DFT results

Compound	Space group	Case	Theory	Defect formation energy [eV]
Ca4PdAu2Ag	R-3m	neutral Pd vacancy, 32-atom cell, from the pure elements	DFT (r2SCAN)	1.24